Computed values

crystal & space group & method & lowest optical phonon at the zone centre (negative if imaginary) [cm⁻¹] \\
\hline
WMoIrAg & Pmm2 & PET-OMat-S (machine-learned potential) & 86.21 \\
Al2NP & R3m & PBE & 151.6 \\